Simulation summary

Calculations on KAgO2 (C2/c) with evGW0@r2SCAN yield a calculated smallest direct gap of 4.346 eV.
With DFT-r2SCAN, we obtain for V2TaSn (Cmcm) (biaxially strained by -2.25% in the (001) plane, cell otherwise fixed) a lowest optical phonon at the zone centre (negative if imaginary) of 93.39 cm⁻¹.
With evGW0@r2SCAN, we obtain for InAl3Sb4 (P-43m) (external pressure of 1 GPa) a calculated band gap of 1.5 eV.
Calculations on KAuSe2 (P4/mbm) (biaxial ε∥ = -2%, (100) plane) with DFT-HSE06 yield a calculated smallest direct gap of 2.036 eV, an energy relative to the unstrained cell of 4.581 meV/atom and a mean in-plane stress, positive in tension of -1.307 GPa.
With DFT-PBEsol, we obtain for Fr5HF4 (I4/m) a hole mass (harmonic mean over directions) of 1.271 m_e, a shear modulus (Hill average) of 9.53 GPa, a Young's modulus (Hill average) of 24.76 GPa, an elastic constant C11 of 38.26 GPa and an elastic constant C12 of 13.57 GPa.
With DFT-PBEsol, we obtain for Li2Mg2AlGaO6 (C2) an elastic Debye temperature of 846.8 K.
Calculations on Rb2MgGeTe4 (I-42m) (biaxial ε∥ = +0.8%, (100) plane) with DFT-PBEsol yield a lowest optical phonon at the zone centre (negative if imaginary) of 43.43 cm⁻¹.
Calculations on Mg2CdZnS4 (P-4m2) with r2SCAN+D4 yield a lowest optical phonon at the zone centre (negative if imaginary) of 54.81 cm⁻¹, a mean electronic relative permittivity of 4.535, a long-wavelength refractive index (mean over directions) of 2.130 and a birefringence (extraordinary less ordinary index) of -0.015.
With TPSS, we obtain for Zr4N2TeSe (P-6m2) a volume of 17 Å³ per atom.
Calculations on FrIn2Cl3 (I4/mmm) with PET-MAD-S 1.6 (machine-learned potential) yield a volume of 37 Å³ per atom.
With RPA@r2SCAN, we obtain for VIr2Rh (P4/mmm) an energy of mixing from VIr3 and VRh3 in the Pm-3m structure of -7.163 meV/atom.
With r2SCAN+D3(BJ), we obtain for tungsten dioxide (R3m) a highest zone-centre vibration of the computed cell of 739.1 cm⁻¹.
Calculations on MoRu (Pm-3m) with DFT-PBEsol yield a mean Fermi velocity of 3.516 10⁵ m/s.
With DFT-r2SCAN, we obtain for Fe2PdAl3 (P-3m1) a density of states within about 0.4 eV of the Fermi level of 0.485 states/eV per atom, a highest zone-centre vibration of the computed cell of 373.3 cm⁻¹ and an energy of mixing from FeAl and PdAl in the Pm-3m structure of -6.574 meV/atom.
With rVV10, we obtain for TaWSe2Te2 (P3m1) a volume of 25 Å³ per atom.
Calculations on full-Heusler MnFe2Si (+1.5% axial strain in the [001] direction) with DFT-r2SCAN (remark: without LO-TO splitting) yield a top optical phonon of 350 cm⁻¹.
Calculations on YCuMnGe2 (I-4m2) (-0.75% axial strain in the [110] direction) with DFT-PBEsol yield a lowest optical phonon at the zone centre (negative if imaginary) of 107.5 cm⁻¹.
Calculations on InAl2N3 (I-4m2) (external pressure of 5 GPa) with DFT-PBEsol yield a calculated smallest direct gap of 1.853 eV.
With DFT (LDA), we obtain for Cu3SbTe2S2 (Cmm2) a density of states within about 0.4 eV of the Fermi level of 0.515 states/eV per atom.
Calculations on CaPt5 (P6/mmm) with DFT-PBEsol yield a calculated band gap of 0.0 eV.
Calculations on AgCu8 (I4/mmm) (+2.4% biaxial strain in the (001) plane, other dimensions held) with DFT-r2SCAN (remark: doubtful: the k-mesh, or the interpolation on it, may be too coarse) yield a density of states within about 0.2 eV of the Fermi level of 0.292 states/eV per atom.
Calculations on HgZn3O4 (P-4m2) with vdW-DF2 (remark: without LO-TO splitting) yield a top optical phonon of 471 cm⁻¹.
With PET-MAD-S 1.6 (machine-learned potential), we obtain for AgLaO2 (P63/mmc) a volume of 16 Å³ per atom.
With DFT-PBEsol, we obtain for HfAlSe (P4/nmm) (constrained to the HfGaSe lattice) (remark: doubtful: two programs disagree under PBEsol) a resistivity times mean free path, ρλ (along c) of 32.92 10⁻¹⁶ Ω m².
Calculations on ZrNb2Mo (P4/mmm) with DFT-PBEsol yield a bulk modulus of 162 GPa.
With DFT-r2SCAN, we obtain for Cd2Hg2SeS2Te (Pm) (ε = +2% along [010], all other strain components zero) a lowest optical phonon at the zone centre (negative if imaginary) of 12.57 cm⁻¹.
With DFT-r2SCAN, we obtain for LiCuSc2Te4 (I-42m) a hole mass (harmonic mean over directions) of 1.446 m_e.
With DFT-HSE06, we obtain for Ca2SiSe5 (Cm) a calculated smallest direct gap of 1.546 eV.
Calculations on LaYAgCu (P4mm) with DFT-PBEsol yield an elastic constant C13 of 57.27 GPa, an elastic constant C33 of 94.36 GPa, an elastic constant C44 of 26.43 GPa, a Drude plasma energy (mean over directions) of 4.567 eV, a Drude plasma energy (in the basal plane) of 4.951 eV and a Drude plasma energy (along c) of 3.679 eV.
Calculations on Ba2Zn3Si (P-6m2) with PET-OMAD-S (machine-learned potential) yield a volume of 27 Å³ per atom.
With DFT (LDA), we obtain for Cu3Au-type Ni3Sn a lowest optical phonon at the zone centre (negative if imaginary) of 149.4 cm⁻¹.
With DFT-r2SCAN, we obtain for KYLuF7 (Amm2) a density of 4.391 g/cm³, a mean distance to the nearest neighbour of 2.257 Å, a lattice constant a of 4.287 Å, a lattice constant b of 6.936 Å, a lattice constant c of 11.09 Å and a mean distance from the K site to its 10 nearest neighbours of 3.013 Å.